First-principles data

formula, system, method, remark, "reaction entropy ΔSr (298 K, 1 bar) [J/(mol K)]", ΣZPE(products) − ΣZPE(reactants) [kJ mol⁻¹]
the gas-phase insertion ZrF4 + SiH2 → Zr(SiH2F)F3, -, ωB97X-D3(BJ), -, -127.3, 15.5
addition MoOCl4(g) + CH3OH(g) → Mo(CH3O)(OH)Cl4(g), -, ωB97X-D3(BJ), -, -152.3, 3.7
the gas-phase oxidative addition RhCl3 + NH3 → RhH(NH2)Cl3, -, ωB97X-D3(BJ), "a ground state's spin is unsure; a species has a lower, rearranged form", -139.5, -1.7
gas-phase abstraction WH2Cp2 + NH2 → WHCp2 + NH3, -, ωB97X-D3(BJ), -, 8.1, 14.0
metathesis reaction Al(CH3)3 + Si2H6 → AlH(CH3)2 + CH3SiH2SiH3 in the gas phase, -, ωB97X-D3(BJ), -, 16.4, 1.5
gas-phase reaction MoCl5 + Si(OOH)(OSiH3)3 → Mo(OOSi(OSiH3)3)Cl4 + HCl, second reactant: a molecular model of a hydroperoxide; surface modeled: silica, ωB97X-D3(BJ), "the new group bends back onto the metal, which a surface may not allow", -69.0, -10.3
the gas-phase abstraction Co(tmeda)Cl2 + CH3 → Co(tmeda)Cl + CH3Cl, tmeda: tetramethylethylenediamine, ωB97X-D3(BJ), -, 17.8, 14.4
gas-phase reaction WCl5 + Si(OH)(OSiH3)3 → W(OH)Cl4 + SiCl(OSiH3)3, second reactant: a molecular model of a lone silanol; surface modeled: silica, ωB97X-D3(BJ), -, 16.5, -1.2